{"formula": "β-trisilicon tetranitride", "case": "+2% uniaxial strain along [1-100], other dimensions held", "xc": "DFT (PBE)", "uniaxial stress, positive in tension [GPa]": 7.933}
{"formula": "rhombohedral HgB2TiO6", "sg": "#148", "xc": "MACE-MPA-0 (machine-learned potential)", "lowest optical phonon at the zone centre (negative if imaginary) [cm⁻¹]": 92.66}
{"formula": "monoclinic Ga5InP6", "sg": "#8", "xc": "r2SCAN meta-GGA", "formation energy [eV per atom]": -0.48}
{"formula": "InGaSb2", "sg": "Pmn21", "xc": "r2SCAN meta-GGA", "remark": "doubtful: the gap is so narrow that the bands may be crossed or inverted", "calculated smallest direct gap [eV]": 0.092, "experiment": "Ga0.5In0.5Sb (alloy, F-43m): band gap = 0.43 eV"}
{"formula": "tetragonal Pd3As", "sg": "#82", "case": "-2% biaxial strain in the (001) plane", "xc": "DFT (PBE)", "density of states within about 0.4 eV of the Fermi level [states/eV per atom]": 0.429}
{"formula": "tetragonal ordered Sn0.5Ge0.5O2", "sg": "#113", "xc": "optB88-vdW", "hole mass (harmonic mean over directions) [m_e]": 1.548}
{"formula": "monoclinic ordered W0.5Mo0.5Se0.75Te1.25", "sg": "#6", "xc": "PBE+D3(BJ)", "shortest distance from Se to its first shell of neighbours [Å]": 2.526, "longest distance from Se to its first shell of neighbours [Å]": 2.672}
{"formula": "GaAl2As3", "sg": "Imm2", "case": "-3.6% uniaxial strain along [100], other dimensions held", "xc": "DFT (PBEsol)", "mean distance to the nearest neighbour [Å]": 2.423, "shortest distance from Ga to its first shell of neighbours [Å]": 2.427, "longest distance from Ga to its first shell of neighbours [Å]": 2.447}
{"formula": "orthorhombic ordered AlP0.25As0.5Sb0.25", "sg": "#25", "case": "+2.4% uniaxial strain along [100]", "xc": "DFT (PBEsol)", "volume [Å³ per atom]": 24.0}
{"formula": "orthorhombic ZnCs2S2", "sg": "#72", "case": "+4.5% biaxial strain in the (001) plane", "xc": "DFT (PBE)", "volume [Å³ per atom]": 35.6}
{"formula": "rhombohedral CuMn", "sg": "#166", "xc": "LDA (VWN)", "remark": "doubtful", "calculated band gap [eV]": 0.00}
{"formula": "NaCaAsO4", "sg": "Pnma", "case": "+4.5% biaxial strain in the (001) plane", "xc": "PET-OMat-S (machine-learned potential)", "lowest optical phonon at the zone centre (negative if imaginary) [cm⁻¹]": 72.58}